First-principles data

Formula  Theory  Remark  Result
film of InSb(110) on BAs(110)  r2SCAN+rVV10  -  work of separation 0.98 J m-2; shortest interfacial contact distance 2.34 Å; interfacial dipole -0.67 eV
film of Co2MnSi(111) on Tc(0001)  r2SCAN+rVV10  -  work of separation 4.59 J m-2; shortest interfacial contact distance 2.31 Å; contact potential difference Φ(Co2MnSi) − Φ(Tc) 0.60 eV
film of SrH2(001) on tetragonal PbTiO3(100)  r2SCAN+rVV10  -  work of separation 1.42 J m-2; shortest interfacial contact distance 1.81 Å; interfacial dipole -0.02 eV
Pm-3m LaAlO3(110) on P213 RuSi(110)  r2SCAN+rVV10  -  work of separation 1.75 J m-2; shortest interfacial contact distance 1.67 Å; interfacial dipole -1.59 eV
Pm-3m LuMg(110) on P63mc GaN(11-20)  r2SCAN+rVV10  this method failed a lab check: work of separation  work of separation 2.56 J m-2
P-3m1 CaMg2N2(0001) on Fm-3m PbSe(100)  r2SCAN+rVV10  -  work of separation 0.73 J m-2; shortest interfacial contact distance 2.41 Å; interfacial dipole -0.98 eV
film of V3Sb(100) on CdO(100)  r2SCAN+rVV10  this method failed a lab check: work of separation  work of separation 2.70 J m-2
CaO(001) covered by Cu(001)  r2SCAN+rVV10  this method failed a lab check: a work of adhesion's change between two substrates  work of separation 0.83 J m-2; W_ad (capped at 2γ_metal) 0.83 J m-2; wetting angle 126 deg